formula; space group; system; method; remark; result
Al4 Pt1 Rh3; Im-3m; at the lattice parameters of PtNi3Al4; LAK; -; density of states within about 0.2 eV of the Fermi level 0.448 states/eV per atom
In1 N5 Sc2 Y2; Immm; -; HSE; -; median energy of the optical transitions 6.137 eV
Be1 In5 O8; F-43m; -; MACE-MPA-0 (machine-learned potential); -; lowest optical phonon at the zone centre (negative if imaginary) 62.67 cm⁻¹
C2HgN2S2; C2/m; -; r²SCAN+D3(BJ); -; hole mass (harmonic mean over directions) 1.050 m_e
La1 Ni1; Cmcm; -; v2-sregTM; -; "density of states within about 0.2 eV of the Fermi level 0.873 states/eV per atom; mean Fermi velocity 3.758 10⁵ m/s"
B4 Co3 Fe4 Pd1; Amm2; [100], [010] shear strain component = +5.4%; GGA-PBEsol; -; "mean distance to the nearest neighbour 2.053 Å; shortest distance from Fe to its first shell of neighbours 2.061 Å; longest distance from Fe to its first shell of neighbours 2.756 Å"
C6H8Cl2N2Pd; P2/c; (010) biaxial strain, ε = +2%; BEEF-vdW; -; electron effective mass 1.82 electron masses
Co2 Ga1 La1; P6_3/mmc; at the lattice parameters of LaPd2Ga; BEEF-vdW; doubtful; density of states within about 0.2 eV of the Fermi level 1.239 states/eV per atom
Hf3W; Immm; on the lattice of Ta3W; WC; -; "density of states within about 0.2 eV of the Fermi level 1.061 states/eV per atom; mean Fermi velocity 4.157 10⁵ m/s"
Cr4Mo3; C2/m; +0.75% biaxial strain in the (001) plane; GGA-PBEsol; -; "density of states within about 0.2 eV of the Fermi level 0.759 states/eV per atom; energy relative to the unstrained cell 1.899 meV/atom; mean in-plane stress, positive in tension 3.496 GPa"
Ag2 Ba1 S1 Se3 Sn1; Cm; -; MACE-MPA-0 (machine-learned potential); -; formation energy -0.7 eV per atom
Ge3 S3 Se1 Zn1; R3m; -; r²SCAN; doubtful: it includes the strain energy of another functional's geometry; formation energy -0.2 eV per atom